CBrN in Pmmn, orthorhombic, at 6 GPa / DFT-LDA / softest optical mode frequency at q = 0 (negative if unstable): 104.1 cm^-1
MgPb3S2Se2 in R3m, rhombohedral / MACE-MPA-0 (machine-learned potential) / softest optical mode frequency at q = 0 (negative if unstable): 31.06 cm^-1